Relaxed structures from a DFT study of a regular Si-N bond near the interface of nitrided SiO2 on the polar faces of 4H-SiC

They can include metastable forms and reference structures, such as a clean host or a free molecule. Learned potentials proposed many of the starting structures, and made any amorphous part.

A reaction's end (C83H5N13O62Si122), relaxed in r2SCAN:
285
Lattice="11.0972 0 0 -0.4268 11.089 0 -0.4669 -0.38 26.8402" pbc="T T T"
C 7.985 0.7 0.545
C 2.026 2.057 0.713
C 3.286 7.287 0.694
C 0.208 7.946 0.685
C 10.129 2.938 0.796
C 6.34 6.514 0.754
N 5.005 1.376 0.923
C 1.215 5.056 0.863
N 8.374 8.785 0.887
N 5.405 9.564 0.866
N 2.45 10.248 0.941
N 10.543 10.969 0.897
N 7.094 3.606 0.971
N 4.193 4.283 0.972
N 9.25 5.822 1.006
Si 9.728 1.133 1.308
Si 5.027 7.851 1.28
Si 1.994 8.549 1.331
Si 10.046 9.287 1.294
Si 7.103 10.006 1.254
Si 1.576 0.323 1.36
Si 6.68 1.901 1.351
Si 3.757 2.587 1.362
Si 0.763 3.33 1.424
Si 8.776 4.134 1.43
Si 5.842 4.775 1.435
Si 2.944 5.513 1.426
Si 8.049 7.074 1.403
Si 4.139 10.756 1.361
Si -0.158 6.248 1.465
C 1.578 0.377 3.249
C 9.683 1.132 3.213
C 6.71 1.855 3.242
C 4.994 7.771 3.197
C 1.992 8.496 3.229
C 10.126 9.237 3.209
C 7.129 10.027 3.185
C 4.142 10.732 3.249
C 3.712 2.59 3.258
C 0.745 3.332 3.291
C 8.831 4.086 3.298
C 5.856 4.827 3.301
C 2.882 5.562 3.293
C -0.119 6.286 3.316
C 7.98 7.056 3.278
Si 8.837 10.485 3.845
Si 6.276 0.139 3.877
Si 3.287 0.868 3.891
Si 0.3 1.603 3.884
Si 8.407 2.352 3.889
Si 5.426 3.088 3.898
Si 2.453 3.827 3.912
Si 10.547 4.56 3.921
Si 7.557 5.327 3.921
Si 4.583 6.061 3.904
Si 1.591 6.785 3.907
Si 9.69 7.537 3.904
Si 6.699 8.296 3.859
Si 3.71 9.005 3.863
Si 0.722 9.737 3.872
C 6.276 0.137 5.78
C 3.29 0.872 5.786
C 0.3 1.606 5.777
C 8.412 2.35 5.782
C 5.432 3.092 5.788
C 2.448 3.833 5.796
C 10.549 4.568 5.801
C 7.558 5.323 5.802
C 4.58 6.062 5.792
C 1.588 6.79 5.797
C 9.688 7.536 5.791
C 6.695 8.281 5.769
C 3.711 9.003 5.771
C 0.727 9.735 5.771
C 8.836 10.479 5.753
Si 1.581 0.369 6.396
Si 9.69 1.109 6.392
Si 6.707 1.859 6.414
Si 3.727 2.599 6.41
Si 0.736 3.334 6.407
Si 8.833 4.083 6.405
Si 5.852 4.823 6.419
Si 2.876 5.562 6.414
Si -0.128 6.303 6.409
Si 7.979 7.049 6.416
Si 4.995 7.783 6.415
Si 2.008 8.512 6.419
Si 10.118 9.257 6.409
Si 7.129 9.998 6.403
Si 4.141 10.728 6.41
C 1.585 0.366 8.278
C 9.69 1.105 8.273
C 6.707 1.863 8.305
C 3.733 2.603 8.289
C 0.736 3.337 8.289
C 8.828 4.089 8.279
C 5.848 4.822 8.309
C 2.878 5.563 8.294
C -0.132 6.309 8.287
C 7.982 7.045 8.31
C 4.993 7.778 8.309
C 2.006 8.512 8.319
C 10.12 9.261 8.304
C 7.127 9.995 8.299
C 4.14 10.727 8.309
Si -0.116 -0.105 8.933
Si 7.987 0.629 8.933
Si 4.998 1.367 8.938
Si 2.035 2.08 8.888
Si 10.094 2.838 8.867
Si 7.132 3.593 8.935
Si 4.145 4.327 8.947
Si 1.164 5.096 8.891
Si 9.268 5.805 8.932
Si 6.272 6.547 8.944
Si 8.413 8.773 8.939
Si 5.421 9.496 8.945
Si 3.288 7.28 8.956
Si 0.292 8.023 8.95
Si 2.43 10.236 8.953
C 10.087 2.837 10.718
C -0.109 -0.095 10.841
C 7.989 0.635 10.832
C 4.993 1.368 10.835
C 2.045 2.071 10.75
C 7.139 3.599 10.832
C 1.166 5.108 10.754
C 9.272 5.803 10.836
C 6.275 6.547 10.841
C 8.415 8.781 10.834
C 5.414 9.486 10.847
C 4.147 4.33 10.858
C 3.28 7.273 10.864
C 0.28 8.02 10.861
C 2.424 10.231 10.866
Si 0.733 3.336 11.157
Si 9.71 1.146 11.44
Si 6.701 1.875 11.444
Si 8.866 4.066 11.442
Si 7.99 7.05 11.44
Si 1.59 0.397 11.504
Si 3.705 2.602 11.465
Si 5.866 4.824 11.482
Si 2.845 5.543 11.493
Si -0.12 6.279 11.492
Si 4.986 7.754 11.496
Si 1.985 8.498 11.491
Si 10.119 9.283 11.478
Si 7.12 10.001 11.458
Si 4.141 10.728 11.464
C 0.735 3.331 12.882
C 9.726 1.173 13.341
C 6.685 1.886 13.315
C 7.999 7.061 13.306
C 7.111 10.011 13.346
C 3.689 2.613 13.376
C 8.902 4.052 13.365
C 5.905 4.834 13.398
C 2.826 5.506 13.434
C -0.126 6.257 13.45
C 4.968 7.726 13.42
C 1.968 8.49 13.377
C 10.113 9.316 13.389
C 4.137 10.716 13.356
C 1.593 0.42 13.497
Si 0.36 1.841 13.906
Si 8.407 2.36 13.934
Si 2.214 3.739 13.897
Si -0.372 4.386 13.91
Si 7.663 5.334 13.931
Si 3.684 8.988 13.935
Si 6.255 0.162 13.951
Si 3.334 0.891 14.013
Si 5.423 3.13 13.995
Si 9.677 7.588 13.962
Si 6.699 8.266 13.977
Si 8.805 10.556 13.951
Si 4.553 5.966 14.061
Si 1.57 6.739 14.089
Si 0.717 9.749 14.076
C 0.738 3.302 15.204
O 7.954 5.457 15.547
H 6.711 8.259 15.459
O 3.638 0.972 15.639
O 8.388 2.19 15.577
O 3.488 8.956 15.56
O 8.555 10.738 15.589
N 6.299 0.409 15.696
O 4.554 5.684 15.704
N 9.501 7.787 15.674
N 5.378 3.106 15.758
N 0.733 9.439 15.827
N 1.642 6.809 15.87
Si 7.921 0.75 16.203
Si 5.058 1.466 16.301
H 0.725 3.277 16.293
Si 2.135 8.454 16.303
Si 8.993 6.327 16.434
Si 5.016 4.498 16.738
O 10.371 5.458 16.685
Si -0.626 8.784 16.706
Si 0.619 6.267 17.181
O 6.131 5.172 17.717
O 0.032 7.693 17.73
O 7.905 0.855 17.782
O 3.92 3.935 17.838
O 8.243 6.763 17.767
O 2.591 8.45 17.831
O 9.744 9.687 17.838
O 4.909 1.519 17.919
H 9.687 3.156 17.888
Si 6.889 6.341 18.531
H 9.993 3.055 18.556
O 1.163 5.661 18.607
O 5.982 7.675 18.698
O 0.317 0.623 18.812
Si 4.004 2.595 18.762
O 2.524 1.993 18.988
Si 10.021 10.468 19.222
Si 7.632 0.392 19.296
Si 2.485 8.854 19.377
O 6.049 10.335 19.359
O 2.114 10.427 19.426
Si 1.739 0.737 19.586
O 9.028 -0.207 19.807
Si 5.555 8.826 19.757
O 7.443 5.791 19.939
Si 0.689 6.376 20.028
O 3.966 8.753 20.002
O 7.418 1.747 20.149
O 10.148 6.215 20.122
O 1.442 7.834 20.1
O 4.641 2.82 20.222
O -0.372 9.798 20.56
Si 8.811 5.525 20.765
O 8.937 3.9 20.915
O 1.396 0.87 21.18
O 6.239 8.423 21.159
Si 7.923 2.711 21.363
O 1.198 5.646 21.389
Si 5.131 2.617 21.746
Si 0.205 10.665 21.831
O 6.55 3.382 21.927
O 5.435 1.071 22.149
O 8.571 6.175 22.217
O 7.587 10.419 22.161
O 8.654 1.825 22.51
Si 6.6 9.199 22.515
O 10.52 0.018 22.782
O 3.98 3.116 22.751
O 1.267 9.901 22.792
Si 8.967 0.314 23.007
Si 1.293 5.778 22.994
O 5.296 9.805 23.244
O 2.345 6.92 23.441
Si 5.275 0.236 23.528
Si 7.727 6.619 23.499
O 7.327 8.171 23.484
O 1.831 4.371 23.55
O 6.398 5.706 23.663
O -0.101 6.122 23.727
O 3.714 0.229 23.866
Si 3.184 3.658 24.038
Si 2.035 10.356 24.153
O 8.617 -0.002 24.574
O 4.588 7.315 24.69
O 6.137 0.863 24.771
O 4.201 4.676 24.778
Si 5.297 5.86 24.826
O 8.636 6.528 24.813
Si 2.991 7.522 24.786
O 2.575 9.058 24.927
O 1.503 0.127 25.121
O 2.648 2.53 25.068
Si 10.127 6.046 25.091
O -0.056 2.153 25.204
O 8.268 2.36 25.345
Si 7.597 0.859 25.511
O 9.983 4.463 25.457
Si 1.422 1.648 25.677
Si 9.733 2.905 25.817
O 2.527 6.7 26.116
O -0.285 7.141 26.115
O 6.131 5.862 26.204
H 0.793 4.683 26.613

A reaction's end (C83H5N13O62Si122), relaxed in r2SCAN:
285
Lattice="11.0972 0 0 -0.4268 11.089 0 -0.4669 -0.38 26.8402" pbc="T T T"
C 7.984 0.7 0.546
C 2.026 2.058 0.714
C 3.286 7.287 0.695
C 0.208 7.947 0.686
C 10.128 2.938 0.797
C 6.34 6.514 0.756
N 5.004 1.376 0.925
C 1.214 5.057 0.864
N 8.374 8.785 0.888
N 5.405 9.565 0.867
N 2.449 10.248 0.942
N 10.543 10.97 0.898
N 7.094 3.606 0.972
N 4.192 4.283 0.973
N 9.249 5.823 1.007
Si 9.728 1.134 1.309
Si 5.027 7.852 1.282
Si 1.993 8.55 1.333
Si 10.046 9.287 1.296
Si 7.103 10.006 1.256
Si 1.576 0.323 1.361
Si 6.68 1.901 1.353
Si 3.757 2.587 1.363
Si 0.763 3.331 1.426
Si 8.776 4.134 1.432
Si 5.841 4.776 1.437
Si 2.944 5.514 1.427
Si 8.048 7.075 1.404
Si 4.138 10.757 1.362
Si -0.159 6.248 1.467
C 9.683 1.132 3.214
C 6.709 1.855 3.244
C 4.993 7.772 3.199
C 1.992 8.496 3.23
C 10.125 9.238 3.21
C 7.128 10.027 3.186
C 4.142 10.732 3.25
C 1.577 0.377 3.251
C 3.712 2.59 3.26
C 0.745 3.333 3.293
C 8.831 4.087 3.299
C 5.855 4.827 3.303
C 2.882 5.563 3.295
C -0.12 6.286 3.318
C 7.979 7.056 3.279
Si 8.837 10.486 3.846
Si 6.276 0.139 3.879
Si 3.287 0.868 3.892
Si 0.299 1.603 3.885
Si 8.406 2.352 3.89
Si 5.426 3.088 3.9
Si 2.453 3.828 3.913
Si 10.547 4.56 3.923
Si 7.556 5.327 3.922
Si 4.583 6.062 3.905
Si 1.591 6.785 3.908
Si 9.69 7.537 3.906
Si 6.699 8.296 3.86
Si 3.71 9.005 3.864
Si 0.721 9.737 3.874
C 6.276 0.137 5.781
C 3.29 0.872 5.787
C 0.3 1.606 5.778
C 8.412 2.35 5.784
C 5.432 3.092 5.789
C 2.447 3.833 5.797
C 10.549 4.568 5.802
C 7.557 5.323 5.803
C 4.58 6.062 5.793
C 1.587 6.79 5.799
C 9.688 7.536 5.793
C 6.695 8.281 5.77
C 3.711 9.003 5.773
C 0.727 9.735 5.773
C 8.836 10.479 5.754
Si 1.581 0.369 6.398
Si 9.69 1.109 6.393
Si 6.707 1.859 6.415
Si 3.727 2.599 6.411
Si 0.735 3.334 6.408
Si 8.833 4.083 6.407
Si 5.852 4.823 6.421
Si 2.876 5.562 6.415
Si -0.128 6.303 6.41
Si 7.979 7.049 6.417
Si 4.994 7.783 6.416
Si 2.008 8.512 6.42
Si 10.117 9.257 6.41
Si 7.128 9.998 6.405
Si 4.141 10.728 6.411
C 1.585 0.365 8.279
C 9.69 1.105 8.274
C 6.707 1.862 8.306
C 3.733 2.603 8.29
C 0.736 3.337 8.29
C 8.828 4.089 8.28
C 5.848 4.821 8.31
C 2.878 5.562 8.295
C -0.133 6.309 8.288
C 7.981 7.045 8.312
C 4.993 7.778 8.31
C 2.006 8.512 8.32
C 10.119 9.26 8.305
C 7.127 9.995 8.301
C 4.14 10.727 8.31
Si -0.116 -0.105 8.934
Si 7.987 0.629 8.934
Si 4.997 1.367 8.939
Si 2.034 2.08 8.889
Si 10.094 2.838 8.869
Si 7.131 3.593 8.937
Si 4.145 4.327 8.948
Si 1.164 5.095 8.892
Si 9.268 5.805 8.934
Si 6.273 6.547 8.945
Si 8.412 8.773 8.94
Si 5.42 9.496 8.946
Si 3.288 7.28 8.957
Si 0.292 8.022 8.952
Si 2.43 10.236 8.954
C 10.087 2.837 10.72
C -0.109 -0.096 10.841
C 7.989 0.634 10.833
C 4.993 1.368 10.835
C 2.045 2.07 10.752
C 7.139 3.599 10.833
C 1.165 5.108 10.755
C 9.272 5.802 10.838
C 6.275 6.546 10.842
C 8.415 8.78 10.835
C 5.414 9.486 10.848
C 4.147 4.33 10.859
C 3.28 7.272 10.865
C 0.28 8.019 10.862
C 2.424 10.231 10.867
Si 0.733 3.336 11.158
Si 9.71 1.145 11.441
Si 6.7 1.874 11.445
Si 8.866 4.065 11.444
Si 7.99 7.049 11.442
Si 1.59 0.396 11.505
Si 3.705 2.602 11.466
Si 5.866 4.824 11.483
Si 2.845 5.542 11.494
Si -0.12 6.278 11.494
Si 4.986 7.753 11.497
Si 1.985 8.498 11.492
Si 10.119 9.282 11.48
Si 7.12 10.001 11.459
Si 4.14 10.728 11.465
C 0.735 3.331 12.883
C 9.726 1.172 13.341
C 6.684 1.886 13.315
C 7.999 7.06 13.308
C 7.111 10.011 13.347
C 3.689 2.613 13.377
C 8.902 4.051 13.366
C 5.905 4.834 13.399
C 2.826 5.506 13.434
C 4.968 7.726 13.421
C 1.969 8.49 13.378
C 10.113 9.315 13.391
C 4.137 10.716 13.357
C 1.593 0.419 13.498
C -0.126 6.256 13.451
Si 0.359 1.841 13.907
Si 8.406 2.358 13.934
Si 2.214 3.738 13.898
Si -0.373 4.385 13.911
Si 7.664 5.333 13.933
Si 3.685 8.988 13.936
Si 6.255 0.162 13.952
Si 3.334 0.891 14.014
Si 5.424 3.13 13.996
Si 9.677 7.587 13.965
Si 6.699 8.266 13.979
Si 8.805 10.555 13.952
Si 4.553 5.966 14.061
Si 1.57 6.738 14.09
Si 0.718 9.748 14.077
C 0.736 3.301 15.205
O 7.955 5.458 15.549
H 6.711 8.259 15.46
O 3.638 0.973 15.64
O 8.387 2.184 15.574
O 3.49 8.956 15.561
O 8.554 10.734 15.59
N 6.299 0.408 15.698
O 4.553 5.684 15.704
N 9.504 7.785 15.678
N 5.379 3.106 15.76
N 0.736 9.439 15.827
N 1.643 6.809 15.87
Si 7.921 0.747 16.204
Si 5.058 1.467 16.302
H 0.723 3.276 16.294
Si 2.137 8.453 16.303
Si 8.992 6.326 16.439
Si 5.013 4.5 16.739
O 10.374 5.46 16.693
Si -0.623 8.785 16.707
Si 0.621 6.27 17.183
O 6.125 5.177 17.721
O 0.034 7.696 17.732
O 7.908 0.853 17.784
O 3.917 3.935 17.838
O 8.235 6.772 17.767
O 2.594 8.443 17.831
O 9.754 9.695 17.837
O 4.908 1.52 17.92
H 8.437 3.532 18.078
H 9.161 3.697 18.062
Si 6.885 6.346 18.534
O 1.164 5.663 18.61
O 5.972 7.677 18.703
O 0.294 0.647 18.828
Si 4 2.595 18.762
O 2.518 1.995 18.983
Si 10.015 10.474 19.226
Si 7.626 0.388 19.297
Si 2.476 8.859 19.373
O 6.036 10.34 19.357
O 2.091 10.429 19.404
Si 1.727 0.743 19.584
O 9.014 -0.228 19.808
Si 5.545 8.832 19.759
O 7.44 5.797 19.942
Si 0.686 6.378 20.029
O 3.954 8.767 20.006
O 7.421 1.746 20.149
O 10.145 6.213 20.12
O 1.436 7.838 20.099
O 4.636 2.816 20.222
O -0.373 9.805 20.562
Si 8.808 5.527 20.767
O 8.935 3.903 20.925
O 1.404 0.87 21.182
O 6.23 8.431 21.162
Si 7.922 2.712 21.366
O 1.196 5.65 21.391
Si 5.127 2.616 21.746
Si 0.206 10.669 21.834
O 6.546 3.381 21.924
O 5.433 1.07 22.151
O 8.571 6.179 22.218
O 7.585 10.42 22.166
O 8.65 1.826 22.515
Si 6.596 9.201 22.518
O 10.519 0.025 22.782
O 3.978 3.115 22.751
O 1.265 9.902 22.795
Si 8.966 0.315 23.01
Si 1.292 5.78 22.995
O 5.294 9.807 23.251
O 2.344 6.922 23.443
Si 5.273 0.238 23.532
Si 7.726 6.62 23.501
O 7.323 8.171 23.485
O 1.829 4.372 23.551
O 6.399 5.705 23.664
O -0.101 6.124 23.729
O 3.713 0.232 23.87
Si 3.182 3.659 24.038
Si 2.034 10.357 24.156
O 8.617 0 24.578
O 4.588 7.315 24.691
O 6.137 0.866 24.774
O 4.2 4.676 24.778
Si 5.297 5.859 24.827
O 8.635 6.53 24.814
Si 2.991 7.523 24.788
O 2.575 9.059 24.929
O 1.501 0.127 25.124
O 2.646 2.532 25.069
Si 10.126 6.047 25.093
O -0.057 2.154 25.206
O 8.267 2.362 25.348
Si 7.596 0.861 25.513
O 9.981 4.464 25.458
Si 1.421 1.649 25.679
Si 9.732 2.907 25.819
O 2.527 6.701 26.118
O -0.286 7.141 26.117
O 6.13 5.861 26.206
H 0.792 4.683 26.614

A reaction's end (C83H5N13O62Si122), relaxed in r2SCAN:
285
Lattice="11.0972 0 0 -0.4268 11.089 0 -0.4669 -0.38 26.8402" pbc="T T T"
C 8 0.715 0.546
C 2.039 2.06 0.708
C 6.349 6.509 0.748
C 3.298 7.29 0.69
C 0.226 7.948 0.7
C 10.148 2.941 0.8
N 5.012 1.366 0.925
C 1.228 5.053 0.863
N 8.385 8.779 0.882
N 5.416 9.559 0.861
N 2.458 10.239 0.935
N 10.552 10.964 0.892
N 7.103 3.598 0.973
N 4.203 4.275 0.964
N 9.26 5.815 1.007
Si 7.115 10.003 1.243
Si 1.586 0.317 1.348
Si 9.742 1.132 1.304
Si 5.038 7.846 1.278
Si 2.005 8.543 1.341
Si 10.056 9.282 1.296
Si 6.687 1.894 1.356
Si 3.767 2.579 1.359
Si 0.779 3.327 1.429
Si 8.786 4.127 1.432
Si 5.851 4.768 1.429
Si 2.956 5.508 1.418
Si 8.058 7.067 1.398
Si 4.147 10.747 1.358
Si -0.148 6.241 1.467
C 1.584 0.36 3.24
C 9.692 1.117 3.208
C 6.714 1.838 3.243
C 5 7.754 3.193
C 2 8.479 3.232
C 10.131 9.221 3.207
C 7.136 10.012 3.176
C 4.148 10.713 3.244
C 3.719 2.574 3.255
C 0.754 3.317 3.292
C 8.837 4.069 3.297
C 5.861 4.81 3.296
C 2.889 5.547 3.287
C -0.113 6.268 3.316
C 7.985 7.038 3.273
Si 8.843 10.467 3.838
Si 6.282 0.118 3.872
Si 3.292 0.848 3.884
Si 0.307 1.585 3.879
Si 8.413 2.332 3.884
Si 5.431 3.07 3.894
Si 2.461 3.81 3.909
Si 10.553 4.54 3.92
Si 7.561 5.308 3.917
Si 4.589 6.042 3.9
Si 1.597 6.765 3.905
Si 9.695 7.517 3.901
Si 6.705 8.277 3.852
Si 3.717 8.984 3.861
Si 0.727 9.719 3.868
C 8.838 10.447 5.745
C 6.277 0.104 5.772
C 3.292 0.84 5.778
C 0.303 1.575 5.769
C 8.414 2.318 5.776
C 5.433 3.061 5.782
C 2.449 3.803 5.791
C 10.549 4.537 5.797
C 7.558 5.291 5.797
C 4.581 6.03 5.788
C 1.589 6.757 5.794
C 9.689 7.503 5.787
C 6.696 8.248 5.761
C 3.713 8.969 5.767
C 0.728 9.703 5.766
Si 1.582 0.336 6.388
Si 9.692 1.076 6.381
Si 6.708 1.825 6.404
Si 3.727 2.567 6.402
Si 0.736 3.302 6.401
Si 8.833 4.049 6.399
Si 5.851 4.789 6.414
Si 2.877 5.529 6.411
Si -0.127 6.268 6.406
Si 7.979 7.014 6.41
Si 4.995 7.748 6.41
Si 2.009 8.477 6.414
Si 10.118 9.223 6.401
Si 7.129 9.962 6.393
Si 4.142 10.693 6.401
C 1.58 0.319 8.267
C 9.689 1.06 8.259
C 6.703 1.816 8.293
C 3.727 2.559 8.28
C 0.732 3.295 8.282
C 8.824 4.044 8.272
C 5.843 4.776 8.303
C 2.874 5.518 8.292
C -0.135 6.262 8.284
C 7.977 6.997 8.304
C 4.989 7.73 8.303
C 2.003 8.464 8.314
C 10.116 9.213 8.295
C 7.124 9.945 8.286
C 4.136 10.679 8.297
Si 7.986 0.577 8.912
Si 4.991 1.317 8.92
Si 2.026 2.033 8.874
Si 10.09 2.791 8.857
Si 7.126 3.546 8.925
Si 4.139 4.281 8.943
Si 1.162 5.05 8.893
Si 9.265 5.757 8.927
Si 6.268 6.498 8.939
Si 0.287 7.974 8.945
Si 8.408 8.722 8.928
Si 5.417 9.446 8.934
Si 2.424 10.187 8.941
Si -0.549 10.935 8.92
Si 3.284 7.231 8.954
C 2.027 2.011 10.732
C 10.079 2.779 10.708
C 7.987 0.566 10.803
C 4.98 1.305 10.81
C 7.128 3.537 10.82
C 1.162 5.053 10.761
C 9.265 5.742 10.832
C 6.268 6.485 10.837
C 8.406 8.716 10.821
C 5.407 9.423 10.834
C -0.548 10.931 10.825
C 4.137 4.27 10.857
C 3.272 7.212 10.866
C 0.27 7.96 10.855
C 2.411 10.17 10.851
Si 0.723 3.279 11.152
Si 9.699 1.083 11.423
Si 6.696 1.797 11.402
Si 3.685 2.534 11.439
Si 8.855 4.002 11.429
Si 7.982 6.987 11.435
Si 7.114 9.936 11.438
Si 4.129 10.664 11.441
Si 1.574 0.335 11.482
Si 5.856 4.762 11.479
Si 2.844 5.483 11.511
Si -0.13 6.22 11.494
Si 4.98 7.69 11.496
Si 1.973 8.437 11.484
Si 10.105 9.22 11.467
C 0.722 3.268 12.878
C 9.71 1.102 13.327
C 6.676 1.783 13.252
C 3.651 2.523 13.341
C 8.887 3.975 13.348
C 7.985 6.987 13.302
C 7.104 9.934 13.325
C 4.119 10.637 13.326
C 5.891 4.745 13.401
C 4.96 7.651 13.42
C 1.949 8.42 13.37
C 10.091 9.244 13.378
C 1.563 0.347 13.462
C 2.829 5.436 13.477
C -0.142 6.189 13.459
Si 6.24 0.067 13.921
Si 0.34 1.773 13.892
Si 8.377 2.278 13.895
Si 5.388 3.002 13.894
Si 2.199 3.665 13.902
Si -0.392 4.315 13.903
Si 7.653 5.255 13.918
Si 3.67 8.912 13.92
Si 8.789 10.486 13.937
Si 3.3 0.797 13.972
Si 9.657 7.52 13.972
Si 6.688 8.195 13.969
Si 4.569 5.89 14.118
Si 1.555 6.672 14.106
Si 0.692 9.684 14.054
C 0.712 3.225 15.201
H 6.707 8.2 15.449
O 8.292 2.107 15.539
O 7.969 5.378 15.528
O 3.463 8.899 15.541
O 3.558 0.83 15.608
N 5.347 2.843 15.606
O 8.543 10.676 15.579
N 6.266 0.235 15.682
N 9.472 7.737 15.689
O 4.651 5.699 15.771
N 0.694 9.405 15.803
N 1.605 6.775 15.888
H 6.26 3.111 15.968
Si 7.87 0.653 16.185
Si 4.988 1.284 16.251
H 0.693 3.195 16.29
Si 2.098 8.431 16.283
Si 8.949 6.277 16.452
Si 10.433 8.775 16.707
O 10.33 5.432 16.772
H 6.444 4.345 17.146
Si 5.134 4.993 17.181
Si 0.582 6.267 17.215
O 8.101 6.679 17.727
O -0.004 7.701 17.742
O 7.84 0.855 17.756
O 2.544 8.484 17.806
O 9.734 9.711 17.839
O 4.863 1.478 17.857
O 4.05 4.015 17.936
O 5.463 6.192 18.241
O 1.162 5.717 18.647
Si 4.049 2.599 18.733
Si 6.857 6.843 18.724
O 0.311 0.683 18.763
O 6.52 8.416 18.849
O 2.528 2.075 18.925
Si 10.008 10.539 19.2
Si 7.657 0.612 19.333
Si 2.517 8.945 19.333
O 2.12 10.511 19.377
Si 1.738 0.819 19.529
O 5.938 10.789 19.68
O 9.021 -0.097 19.784
O 4.034 8.88 19.862
Si 5.602 9.217 19.907
Si 0.715 6.494 20.043
O 7.597 2.048 20.051
O 7.443 6.168 20.068
O 10.168 6.435 20.141
O 1.51 7.929 20.111
O 4.695 2.703 20.206
O -0.385 9.892 20.55
Si 8.83 5.794 20.819
O 8.926 4.17 20.952
O 1.401 0.961 21.124
Si 7.962 2.932 21.36
O 1.192 5.733 21.395
O 6.056 8.664 21.352
Si 5.158 2.654 21.747
Si 0.204 10.777 21.805
O 6.534 3.503 21.898
O 5.537 1.154 22.248
O 7.609 10.549 22.179
O 8.662 6.406 22.291
O 8.675 1.996 22.485
O 3.965 3.147 22.708
Si 6.621 9.37 22.666
O 10.532 0.174 22.759
O 1.266 10.008 22.765
Si 8.978 0.481 22.991
Si 1.306 5.84 22.997
O 2.367 6.973 23.44
O 1.84 4.424 23.534
O 5.404 9.97 23.53
Si 7.769 6.765 23.563
O 7.387 8.319 23.579
Si 5.295 0.385 23.651
O 6.446 5.832 23.655
O -0.081 6.181 23.743
O 3.713 0.323 23.86
Si 3.193 3.705 24.009
Si 2.046 10.425 24.131
O 8.592 0.151 24.55
O 4.237 4.722 24.716
O 4.607 7.369 24.7
Si 5.321 5.914 24.806
Si 3.01 7.58 24.784
O 6.097 1.081 24.893
O 8.659 6.594 24.881
O 2.597 9.121 24.887
O 1.511 0.173 25.115
O 2.655 2.59 25.059
Si 10.155 6.094 25.107
O -0.04 2.202 25.203
O 8.276 2.471 25.375
Si 7.594 0.977 25.542
O 10.019 4.513 25.467
Si 1.438 1.693 25.672
Si 9.76 2.96 25.831
O 2.539 6.749 26.107
O -0.238 7.169 26.13
O 6.136 5.869 26.195
H 0.803 4.677 26.613
